* orthorhombic TiCo5 (space group Cmmm): DFT (r2SCAN) imaginary part of the interband dielectric function at 0.5 eV 52, imaginary part of the interband dielectric function at 0.75 eV 54, imaginary part of the interband dielectric function at 1 eV 44, imaginary part of the interband dielectric function at 1.25 eV 40, imaginary part of the interband dielectric function at 1.5 eV 37, imaginary part of the interband dielectric function at 2 eV 29
* orthorhombic LaSc3Au2 (space group Pmc21): DFT (r2SCAN) unscreened plasma energy of the conduction electrons 2.11 eV, minimum unscreened ħω_p over polarizations 1.50 eV, lowest plasmon energy ħω_pl 11.88 eV, negative of the ratio of the real to the imaginary part of the permittivity at 633 nm 0.20, solar absorptance at zero transmittance 44 %, fraction of daylight transmitted by a 10-nm-thick film 30 %
* LaSnTe (space group P4/nmm): r²SCAN+rVV10 La-5d N(E_F) per eV per La atom 0.60, La-4f N(E_F) per eV per La atom 0.085, Sn-5s N(E_F) per eV per Sn atom 0.034, Sn-5p N(E_F) per eV per Sn atom 0.76, Te-5s N(E_F) per eV per Te atom 0.003, Te-5p N(E_F) per eV per Te atom 0.25
* Ca3Mg7Au4 (space group C2/m): DFT (r2SCAN) DOS(E_F) 0.45 per eV per atom